| Compound | Space group | Case | Method | Remark | Defect formation enthalpy ΔH$_f$ [eV] |
|---|---|---|---|---|---|
| Ti$_6$C$_5$F | C2/m, no. 12 | neutral Ti-site vacancy (V$_{\mathrm{Ti}}$) (site 1 of 2), 36-atom simulation cell, with respect to the elemental phases | DFT (LDA) | doubtful: it includes the strain energy of another functional's geometry | 6.9 |
| MgCd3Zn2O6 | R3 | neutral O vacancy (site 1 of 4), 24-atom cell, from the pure elements | DFT (LDA) | doubtful: it includes the strain energy of another functional's geometry | 2.8 |
| Co$_7$Ni$_5$ | Pmm2, no. 25 | neutral Co-site vacancy (V$_{\mathrm{Co}}$) (site 1 of 5), 36-site supercell, μ_Ni at the Ni-rich limit | DFT-PBEsol | - | 1.9 |
| LiVN$_2$ | I$\bar{4}$2d, no. 122 | neutral vanadium on the Li site, 40-atom simulation cell, with respect to the elemental phases | DFT-PBEsol | - | 0.4 |